{"compound": "ordered Hf0.2Ti0.8Se2", "space_group": "P-3m1", "method": "r2SCAN+rVV10", "electronic density of states near the Fermi level (within about 0.4 eV) [states/eV per atom]": 0.230}
{"compound": "HfZr5CN5", "space_group": "P3m1", "system": "+3% uniaxial strain parallel to [1-100]", "method": "DFT (PBE)", "electronic density of states near the Fermi level (within about 0.4 eV) [states/eV per atom]": 0.298}
{"compound": "Co2NiSe4", "space_group": "Fd-3m", "method": "MS2", "electronic density of states near the Fermi level (within about 0.4 eV) [states/eV per atom]": 0.523}
{"compound": "CrZr3N4", "space_group": "C2/m", "system": "10 GPa", "method": "DFT (PBEsol)", "electronic density of states near the Fermi level (within about 0.4 eV) [states/eV per atom]": 0.368}
{"compound": "GaB5N5P", "space_group": "P3m1", "method": "rev-vdW-DF2", "electronic density of states near the Fermi level (within about 0.4 eV) [states/eV per atom]": 0.135}
{"compound": "ordered PdSe1.5S0.5", "space_group": "Pc", "system": "2 GPa", "method": "DFT (r2SCAN)", "electronic density of states near the Fermi level (within about 0.4 eV) [states/eV per atom]": 0.541}
{"compound": "Mn2MgSe4", "space_group": "Fd-3m", "system": "FM spin arrangement", "method": "WC", "remark": "doubtful", "electronic density of states near the Fermi level (within about 0.4 eV) [states/eV per atom]": 0.745, "spin polarization near EF [%]": -59.12}
{"compound": "PtMnTe2", "space_group": "P-3m1", "method": "DFT (PBE)", "electronic density of states near the Fermi level (within about 0.4 eV) [states/eV per atom]": 0.635, "maximum local spin moment [μ_B]": 3.683}
{"compound": "ordered MoS0.5Se0.75Te0.75", "space_group": "Pm", "system": "+0.75% uniaxial strain parallel to [100]", "method": "PBE+D3(BJ)", "electronic density of states near the Fermi level (within about 0.4 eV) [states/eV per atom]": 0.376, "E_strained − E_unstrained [meV per atom]": 0.482, "uniaxial stress σ (positive in tension) [GPa]": 1.001}
{"compound": "NbTa2TiO8", "space_group": "Immm", "system": "+3% uniaxial strain parallel to [100]", "method": "DFT (PBEsol)", "electronic density of states near the Fermi level (within about 0.4 eV) [states/eV per atom]": 0.592, "E_strained − E_unstrained [meV per atom]": 6.306, "uniaxial stress σ (positive in tension) [GPa]": 6.049}
{"compound": "In (indium metal)", "space_group": "R-3m", "method": "DFT (PBEsol)", "electronic density of states near the Fermi level (within about 0.4 eV) [states/eV per atom]": 0.422}
{"compound": "SrZrRu6Si4", "space_group": "P6/mmm", "method": "DFT (PBE)", "electronic density of states near the Fermi level (within about 0.4 eV) [states/eV per atom]": 0.840}